DFT results

## LuSeI [Pmmn]
vdW-DF3-opt2 results
magnetization M: 0.00 μB/atom

## Al12Ga33In3N48:C at a strain of −0.8%
Our DFT code (r2SCAN, Freysoldt) results
(+1/−1) charge transition level (CTL) depth: -0.114 eV
effective correlation energy U: 0.294 eV
optical ionisation energy: 1.00 eV

## BaPd3 [Pm-3m]
GGA-PBE results
volume: 20.5 Å³ per atom

## Cu2Sr3P2Se [R-3m]
r2SCAN+rVV10 results
calculated density: 4.86 g/cm^3
cohesive energy: 4.29 eV per atom

## Ge: germanium with 1 B, 1 C and 1 H added, and 2 Ge removed, structure 39d36a
Our DFT code (PBEsol) results
net change in energy since the start: -0.02 eV

## CuAlBr4 [P-42c]
r²SCAN results
magnetization M: 0.00 μB/atom

## GaAs, doped with 10^20.55 cm⁻³ Be, grown at 950 °C with anion share 0.4 and 10^−1 bar of hydrogen, annealed at 550 °C
VASP (PBEsol with hybrid band edges) results
remark: in holes, at the solubility limit
log10 of the doping limit in cm⁻³: 20.06

## HfO2: monoclinic HfO2 with 1 N and 1 O added, in charge state −1, structure c2ba30
r²SCAN results
net change in energy since the start: -0.45 eV